Simulation summary

Crystal & Symmetry & System & Theory & Remark & Result \\
\hline
ordered Sr0.75Ba0.25S & Pm-3m & - & r2SCAN+D4+SOC & - & hole effective mass (harmonic mean over directions) 0.584 m₀ \\
ordered Ba0.8Ca0.2Se & R-3m & - & optB88-vdW & - & hole effective mass (harmonic mean over directions) 0.507 m₀; modulus of rigidity (Hill average) 24.25 GPa; polycrystalline Young's modulus (Hill) 60.47 GPa; elastic modulus C11 68.63 GPa; elastic modulus C12 21.83 GPa \\
FHNa & C2/m & - & PBEsol+D4 & - & static dielectric constant κ 4.0 \\
Fe7Pd2 & P-31m & - & LAK & - & computed band-gap energy 0.00 eV \\
Cs2Pb2Se4Sr & C2/m & ε_biax = -1.5% in the (001) plane & DFT-PBEsol & without LO-TO splitting & highest optical phonon frequency at Γ 177 1/cm \\
Mn2MoNiO6 & R3 & - & DFT-PBEsol & - & ρ_calc 6.169 g/cm3; ⟨d_NN⟩ 1.936 Å; lattice parameter a 4.851 Å; lattice parameter c 14.29 Å; avg. NN distance at the Ni site (6 neighbors) 2.031 Å \\
Al4Ir4NiPt2Rh & I4mm & - & DFT-PBEsol & - & speed of sound (shear waves, polycrystal) 2.530 km/s; Debye temperature from elastic constants 354.6 K \\
Hg2MgTe6Zn3 & P3m1 & - & DD-RSH-CAM & - & computed band-gap energy 1.36 eV \\
Al4Fe5Si & P4/mmm & +3% (110) biaxial strain, out-of-plane dimension fixed & TM & - & density of states N(E) averaged over approximately E_F ± 0.2 eV 1.050 states/eV per atom; spin polarization around the Fermi energy -40.37 %; largest atomic spin magnetic moment 0.867 Bohr magnetons \\
ordered Sc0.2Al0.8N & I-4m2 & -2.25% axial strain in the [100] direction & DFT-PBEsol & without LO-TO splitting & highest optical phonon frequency at Γ 831 1/cm \\
CsSnBr3 & I4/mcm & - & HISS & - & volume 39.1 Å^3/atom \\
Mg4Cd2Te3S3 & P1 & - & DFT-PBEsol & - & hole effective mass (harmonic mean over directions) 0.466 m₀; modulus of rigidity (Hill average) 14.62 GPa; polycrystalline Young's modulus (Hill) 39.71 GPa; Poisson's ratio (Voigt–Reuss–Hill average) 0.358; polycrystalline longitudinal sound velocity 4.082 km/s \\
C2CuSbTi4 & P-6m2 & - & vdW-DF-cx & - & volume 13.7 Å^3/atom \\
Ga2N4SnZn & Pmm2 & - & rMGGAC & - & computed smallest direct gap 0.458 eV \\
As4Ga5N & I-4m2 & - & DFT-HSE06 & - & volume 20.1 Å^3/atom \\
BeHg2S5Zn2 & R3m & - & DFT-HSE06 & - & computed band-gap energy 1.74 eV \\